Computed values

RbLaO₂ (R3̄m) (at 300 kelvin) was studied in r²SCAN, where its cubic anharmonicity of the forces at classical thermal amplitudes as a percentage of the harmonic term equals 19, its Γ_4ph as a percentage of Γ_total for heat-carrying phonons equals 14 and its coherences' conductivity κ_C as a percentage of total lattice thermal conductivity equals 4.